When Tl2BaPb2Te4 [C2/m, no. 12] is calculated with HSEsol, the theoretical band gap is 0.79 eV.
We ran PBEsol+DMFT on Co3Pd2Fe3 [P3m1, no. 156] and found that its largest lasting magnetic moment of any d shell in the paramagnetic regime is 2.204 μ_B and its maximum instantaneous local moment of a d shell is 2.593 μ_B.
When TaGe2 [Pnma] (+1% uniaxial strain along [100]) is calculated with r²SCAN, the maximum first-shell Ta–neighbour separation r_max is 2.907 Å and the average transverse strain is -0.263 %.
We ran r2SCAN+D3(BJ) on VMo3Se7Te [P3m1, no. 156] and found that its density of electronic states g(E) within roughly 0.4 eV on either side of the Fermi level is 0.161 states/eV per atom, its spin polarisation of the electronic states near the Fermi level is -14.87 % and its highest spin moment of any atom is 1.058 μ_B.